First-principles data

With PBEsol, we obtain for a niobium substitutional on titanium (Nb_{Ti}) in Ti2In5 in P4/mbm (1-in-8 replacement) a DOS within ~0.4 eV of E_F of 0.622 states/eV per atom.

With r2SCAN, we obtain for a nickel substitutional on cobalt (Ni_{Co}) in HfRhCoIn in I-4m2 (1-in-8 replacement) a DOS within ~0.4 eV of E_F of 0.368 states/eV per atom, a spin polarisation in the vicinity of the Fermi level of 14.62 %, a total magnetic moment per cell of 0.377 μ_B and a largest atomic spin magnetic moment of 1.593 μ_B.